| crystal | symmetry | case | functional | average DOS within approximately ±0.2 eV of the Fermi level [states/eV per atom] |
|---|---|---|---|---|
| trigonal PtPd2Te3Se3 (11-20) | P3m1, no. 156 | 5.9-Å-thick slab | GGA-PBEsol | 0.313 |